compound	case	method	result
gaseous Hf(NH2)3(NMe2)	name: triamido(dimethylamido)hafnium	ωB97X-D3(BJ)	shortest Hf-N distance (center to ligand) 2.033 Å; longest Hf-N distance (center to ligand) 2.052 Å; smallest N-Hf-N angle 107 degrees; largest N-Hf-N angle 112 degrees
gaseous Hf(NMe2)4(NHMe2)	-	PBE0-D3(BJ)	shortest Hf-N distance (centre to ligand) 2.055 Å; longest Hf-N distance (centre to ligand) 2.528 Å; intrinsic atomic orbital charge on the central Hf 1.36 e; Bader charge on the central Hf 2.49 e